First-principles data

1. CsSn6Te8 (space group C2/m): r2SCAN+rVV10 volumetric mass density 5.73 g/cm^3, E_hull (compound itself excluded from the hull) 17 meV per atom, cohesive energy 3.15 eV/atom, density of states at the Fermi level 0.49 per eV per atom
2. NaMn3I8 (space group R-3m): r2SCAN+rVV10 volumetric mass density 4.93 g/cm^3, E_hull (compound itself excluded from the hull) 38 meV per atom, cohesive energy 2.73 eV/atom, density of states at the Fermi level 0.72 per eV per atom
3. Ba6IrO2 (space group C2/m): DFT (r2SCAN) volumetric mass density 5.21 g/cm^3, E_hull (compound itself excluded from the hull) 81 meV per atom, cohesive energy 4.03 eV/atom, density of states at the Fermi level 0.57 per eV per atom
4. MnCd (space group Pm-3m): DFT (r2SCAN) volumetric mass density 7.65 g/cm^3, E_hull (compound itself excluded from the hull) 72 meV per atom, cohesive energy 2.08 eV/atom, density of states at the Fermi level 0.43 per eV per atom
5. Ga4GeBi2Se (space group I-42m): r2SCAN+rVV10 volumetric mass density 6.42 g/cm^3, E_hull (compound itself excluded from the hull) 53 meV per atom, cohesive energy 3.10 eV/atom, density of states at the Fermi level 0.01 per eV per atom
6. ThCr2Si2C (space group P4/mmm): DFT (PBEsol) volumetric mass density 8.07 g/cm^3, E_hull (compound itself excluded from the hull) -105 meV per atom, density of states at the Fermi level 0.69 per eV per atom
7. LiTaO2 (space group P63/mmc): r2SCAN+rVV10 volumetric mass density 9.73 g/cm^3, E_hull (compound itself excluded from the hull) -43 meV per atom, cohesive energy 6.55 eV/atom
8. PbSnTe2 (space group P4/mmm): r2SCAN+rVV10 volumetric mass density 7.31 g/cm^3, E_hull (compound itself excluded from the hull) 8 meV per atom, cohesive energy 3.27 eV/atom
9. graţianite (Bi2MnS4): r2SCAN+rVV10 volumetric mass density 6.11 g/cm^3, E_hull (compound itself excluded from the hull) -1 meV per atom, cohesive energy 3.62 eV/atom
10. ThNiAl (space group P-62m): DFT (r2SCAN) volumetric mass density 9.11 g/cm^3, E_hull (compound itself excluded from the hull) -56 meV per atom, cohesive energy 5.32 eV/atom, density of states at the Fermi level 0.37 per eV per atom
11. Ca9Fe2N8 (space group C2/m): DFT (r2SCAN) volumetric mass density 2.98 g/cm^3, E_hull (compound itself excluded from the hull) 63 meV per atom, cohesive energy 4.38 eV/atom
12. KBaLaWO6 (space group F-43m): DFT (r2SCAN) volumetric mass density 6.23 g/cm^3, E_hull (compound itself excluded from the hull) 32 meV per atom, cohesive energy 6.08 eV/atom